Calculations on Nb2Ge (space group Fddd) with r²SCAN yield a r2SCAN electron-phonon resistivity at 300 K in the lowest-resistivity direction of 60.66 μΩ cm, a r2SCAN electrical resistivity anisotropy ratio (max/min) of 2.31, a phonon-limited resistivity at 77 K from the Ziman formula (r2SCAN) of 14.56 μΩ cm, a phonon-limited temperature coefficient of resistivity α (r2SCAN, 300 K) of 0.356 % per K, an electron transport lifetime τ_tr at 300 K (Drude model, r2SCAN) of 5.2 fs and a ħω_p (r²SCAN) of 3.33 eV.